We ran r²SCAN+U on the (11$\bar{2}$0) face of CoLaSeO$_6$ in P312, #149 (O-terminated, with O and O beneath) and found that its filled surface states above valence top is 0.41 eV, its empty surface states below conduction bottom is 0.45 eV and its tensile surface stress averaged over directions is 0.0 N/m. When the (001) face of TiZn$_2$O$_4$ in P4$_3$22, #95 (terminated by half a plane of Zn, with O beneath) is calculated with r2SCAN, the filled surface states above valence top is 0.25 eV and the tensile surface stress averaged over directions is 0.7 N/m. We ran r2SCAN on the (110) surface of Rb8ZrMo6O24 in C2/m (ending in O over Rb and 2 O) and found that its filled surface states above valence top is 0.29 eV and its tensile surface stress averaged over directions is 0.1 N/m. When the (110) face of BaSeF in C2/m, #12 (Ba-terminated, with F beneath) is calculated with r²SCAN+rVV10, the filled surface states above valence top is 0.18 eV and the tensile surface stress averaged over directions is 0.3 N/m.